| Compound | Space group | Theory | Real part of the relative permittivity at 633 nm | Imaginary permittivity ε″ at 633 nm |
|---|---|---|---|---|
| cubic InRuNb₆ | Pm3̄ | DFT-r2SCAN | -12 | 31 |
| BaSrAg3 | Cmcm | DFT-r2SCAN | -7.2 | 10 |
| tetragonal Mo₄W₅Nb | P4/mmm | DFT-r2SCAN | 0.02 | 29 |
| orthorhombic ZnNi₅Sc₆ | Cmmm | DFT-r2SCAN | 0.27 | 6.8 |
| orthorhombic ordered Hf₁.₅Ti₀.₅N | Amm2 | DFT-r2SCAN | 4.6 | 14 |
| Y3As2 | P-3m1 | r2SCAN+rVV10 | 1.3 | 8.1 |
| Hf2PdZn6 | P-3m1 | DFT-r2SCAN | -6.7 | 17 |
| orthorhombic Ga₃Co₄Mn | Pmmm | DFT-r2SCAN | 4.2 | 17 |
| tetragonal Ru₄SmB₄ | I4₁/acd | DFT-r2SCAN | 5.6 | 29 |
| HfTiNbAu | P4mm | DFT-r2SCAN | -4.6 | 20 |
| orthorhombic Rh₅CaSb₂ | Immm | DFT-r2SCAN | -6.8 | 24 |
| monoclinic GaZn₄Ag | C2/m | DFT-r2SCAN | -29 | 28 |
| tetragonal GaRh₂LaSi | I4mm | DFT-r2SCAN | 1.0 | 15 |
| tetragonal ordered Hf₄.₅Ti₀.₅In | P4/mmm | DFT-r2SCAN | -6.0 | 21 |
| RhAu2Zn6 | C2/m | DFT-r2SCAN | -2.3 | 20 |
| monoclinic Rh₃As₂ | P2₁/m | DFT-r2SCAN | 5.7 | 23 |
| tetragonal Al₃Ga₄MgCa₂ | P4̄m2 | DFT-r2SCAN | 11 | 28 |
| orthorhombic rubidium graphite | Fddd | DFT-r2SCAN | -1.4 | 0.58 |
| tetragonal Nb₂Ta₂SrO₆ | P4/mmm | DFT-r2SCAN | 8.1 | 7.9 |
| monoclinic NiZr₃Si₃ | C2/m | DFT-r2SCAN | 3.9 | 20 |
| orthorhombic Au₃Y₄Ge | Pmm2 | DFT-r2SCAN | -4.1 | 14 |
| orthorhombic V₂TiC₂ | Immm | DFT-r2SCAN | 5.1 | 22 |
| monoclinic Sn₂IrLa₄ | C2/m | DFT-r2SCAN | 3.2 | 18 |
| orthorhombic AlIn₂Ir₂NiZr₃ | Amm2 | DFT-r2SCAN | 5.3 | 23 |
| orthorhombic RhCo₂Zr₆ | Immm | DFT-r2SCAN | -0.27 | 27 |
| tetragonal GaCoBa | P4/nmm | r2SCAN+rVV10 | -0.22 | 12 |
| cubic AlIr₇ | Fm3̄m | DFT-r2SCAN | -16 | 32 |
| Y3Ni2Rh7 | R-3m | DFT-r2SCAN | -12 | 29 |
| anti-PbO-type cobalt(II) selenide | - | r2SCAN+rVV10 | 0.88 | 11 |
| Y2VRu5Si2 | P4/mbm | DFT-r2SCAN | 11 | 27 |
| monoclinic HfY₅As₆ | C2/m | DFT-r2SCAN | 11 | 9.7 |
| orthorhombic Ga₉Ni₂Sc₃ | Immm | DFT-r2SCAN | 5.2 | 27 |